{"formula": "Ag₂HfCl₆", "case": "freestanding sheet", "xc": "BEEF-vdW", "conduction band minimum below the vacuum level [eV]": 4.47}
{"formula": "ilmenite-type ZnGeO₃", "case": "Na on the Ge site (Na(Ge)), 1 in 8", "xc": "HSE06", "theoretical occupied-unoccupied gap [eV]": 1.981, "total spin moment per cell [Bohr magnetons]": 3, "highest spin moment of any atom [Bohr magnetons]": 0.494}
{"formula": "orthorhombic SrZnGa₂Sn", "sg": "Imm2", "xc": "r²SCAN", "cell length a [Å]": 4.481, "unit cell dimension b [Å]": 4.581, "lattice parameter c [Å]": 11.06, "crystallographic density D_x [g cm⁻³]": 6.013, "avg. NN distance r_NN [Å]": 2.751, "minimum atomic pair distance r_min [Å]": 2.465}
{"formula": "trigonal Hf₃VAl₂C₂", "sg": "P3m1", "case": "(11-20) slab, 4.7 Å film", "xc": "HSE06", "theoretical bandgap energy [eV]": 0.00}
{"formula": "monoclinic CoCu₄NiAl₆", "sg": "P2/m", "xc": "vdW-DF-C09", "remark": "doubtful: it includes the strain energy of another functional's geometry", "excess enthalpy over a mechanical mixture of P2/m Co₅NiAl₆ and P2/m Cu₅NiAl₆ [meV per atom]": -26.55}
{"formula": "hexagonal URhAl", "sg": "P-62m", "case": "Ni on the Rh site (Ni(Rh)) (next to 6 Al and 3 U), 1 in 9", "xc": "r²SCAN", "remark": "doubtful", "substitutional energy [eV]": 0.94}
{"formula": "tetragonal InAl₃Sb₄", "sg": "I-42m", "xc": "r²SCAN", "theoretical largest energy gap near the Fermi level [eV]": 1.316, "theoretical occupied-unoccupied gap [eV]": 1.316}
{"formula": "BaAgCrTe3", "sg": "P21/m", "case": "(010) surface, 8.5 Å film", "xc": "HSE06", "remark": "doubtful: the k-mesh, or the interpolation on it, may be too coarse", "theoretical bandgap energy [eV]": 0.00}
{"formula": "hexagonal Ti₃SiGe₂", "sg": "P6₃/mmc", "case": "Ta on the Ti site (Ta(Ti)) (next to 6 Ge), 1 in 18", "xc": "HSE06", "substitutional energy [eV]": 0.90}
{"formula": "cubic MgTe", "sg": "F-43m", "case": "Zr on the Mg site (Zr(Mg)), 1 in 16", "xc": "TASK", "total spin moment per cell [Bohr magnetons]": 1.99, "highest spin moment of any atom [Bohr magnetons]": 1.345}
{"formula": "rhombohedral SrNiGe₂", "sg": "R-3m", "case": "(11-20) slab, 8.0 Å film", "xc": "HSE06", "remark": "doubtful: it includes the strain energy of another functional's geometry", "surface formation energy [J m-2]": 0.88}
{"formula": "CaTaGe", "sg": "P4/nmm", "case": "(101) surface, 14.3 Å film", "xc": "AM05", "vacuum work function [eV]": 1.75}
{"formula": "monoclinic SrYAuSe₃", "sg": "P2₁/m", "case": "(010) slab, 4.1 Å film", "xc": "HSE06", "theoretical bandgap energy [eV]": 2.22}
{"formula": "cubic CuInCr₄S₈", "sg": "F-43m", "case": "Ti on the Cr site (Ti(Cr)), 1 in 8", "xc": "PBEsol+DMFT", "largest local d moment surviving at long times in the paramagnet [Bohr magnetons]": 3.072, "highest instantaneous on-site magnetic moment of the d electrons [Bohr magnetons]": 3.302}
{"formula": "orthorhombic WRu", "sg": "Pmma", "xc": "r²SCAN", "cell length a [Å]": 4.409, "unit cell dimension b [Å]": 2.830, "lattice parameter c [Å]": 4.738, "crystallographic density D_x [g cm⁻³]": 16.00, "avg. NN distance r_NN [Å]": 2.685, "mean interatomic distance between ruthenium and its 12 nearest neighbouring atoms [Å]": 2.759}
{"formula": "orthorhombic Ba₂SiO₄", "case": "B on the Si site (B(Si)), 1 in 4", "xc": "r2SCAN+D4", "remark": "doubtful: it includes the strain energy of another functional's geometry", "substitutional energy [eV]": 4.07}